Fe$_{12}$Pd$_{3}$Pt in Im$\bar{3}$m, cubic by MACE-MPA-0 (machine-learned potential) → V/N 13.0 Å^3/atom
ZrRuRhGa in F-43m, (110) surface, 8.8 Å film by r²SCAN+SOC → D(E) averaged from about 0.2 eV below to about 0.2 eV above E$_{F}$ 0.447 states/eV per atom